{"formula": "CsCdInCl6", "sg": "No. 149", "xc": "optPBE-vdW", "mean electron effective mass [m_e]": 0.68}
{"formula": "CoAg4Cu3", "sg": "No. 156", "xc": "MACE-MPA-0 (machine-learned potential)", "lowest optical phonon at the zone centre (negative if imaginary) [cm⁻¹]": 29.18}
{"formula": "MgCd3Se2Te2", "sg": "No. 35", "xc": "LDA", "mean electron effective mass [m_e]": 0.08}
{"formula": "CrInTe4", "sg": "No. 10", "case": "on the lattice of CrAuTe4", "xc": "r2SCAN", "net magnetic moment [μB/atom]": 0.00}
{"formula": "Ti4MoRu3", "sg": "No. 123", "xc": "PET-OMat-S (machine-learned potential)", "formation energy [eV/atom]": -0.58}
{"formula": "PtPd2Ni6", "sg": "C2/m", "xc": "EAM (force field)", "shear modulus (Hill average) [GPa]": 55.18, "Young's modulus (Hill average) [GPa]": 149.9, "Poisson's ratio (Hill average)": 0.358, "longitudinal speed of sound in a polycrystal [km/s]": 4.657, "transverse speed of sound in a polycrystal [km/s]": 2.188, "elastic Debye temperature [K]": 318.8}
{"formula": "ZrIrSi", "sg": "No. 189", "xc": "r2SCAN+SOC", "density of states within about 0.2 eV of the Fermi level [states/eV per atom]": 0.421}
{"formula": "NbCuTe2", "sg": "No. 11", "xc": "OFR2", "density of states within about 0.2 eV of the Fermi level [states/eV per atom]": 0.336}
{"formula": "Rb2CsNbO4", "sg": "I-42m", "case": "+3% shear strain between [001] and [100]", "xc": "GW (G0W0 from HSE06)", "theoretical band gap [eV]": 5.65}
{"formula": "ZnSnBr6", "sg": "No. 148", "xc": "PBEsol", "bulk modulus [GPa]": 25}
{"formula": "HoGa2", "sg": "No. 227", "case": "on the lattice of HoAl2", "xc": "PBEsol", "mean distance to the nearest neighbour [Å]": 2.903, "mean distance from the Ga site to its 6 nearest neighbours [Å]": 2.746}
{"formula": "CoIn2SiO6", "sg": "No. 146", "case": "on the lattice of CoIn2GeO6", "xc": "PBEsol", "largest spin moment on one atom [μB]": 2.565}